First-principles data

crystal; system; functional; remark; result
hafnon (hafnium silicate); nitrogen on the oxygen site (NO), charge -1, Cs symmetry, local vibrational mode: the highest of 2, mainly a stretch of Si-N; DFT-r2SCAN; "its lab check passed, but had no case like this; may lie within the host's longitudinal optical band"; Δω_harm (²⁸Si→³⁰Si, one Si at 1.65 Å from defect N) -5.2 cm-1
W(110) (clean surface); "reaction Hf(OiPr)4 → C12H27HfO4* + H* (by C-H scission; Hf(OiPr)4 = tetraisopropoxohafnium) at a full inhibitor layer of acetic acid (bound by AcOH → C2H3O2* + ½ H2; 7.4 per nm²), less one molecule per cell,, lateral cell area 1.48 nm², under 10 Pa of gas"; transition-state theory on rev-vdW-DF2//r²SCAN+rVV10; "not checked against measurements; assumes that the H is carried off; with estimated vibrations"; "common logarithm of the net per-site reaction rate in s⁻¹ at 150 °C, competition from other reactions ignored -28.6; common logarithm of the net per-site reaction rate in s⁻¹ at 250 °C, competition from other reactions ignored -24.4; common logarithm of the net per-site reaction rate in s⁻¹ at 350 °C, competition from other reactions ignored -21.5"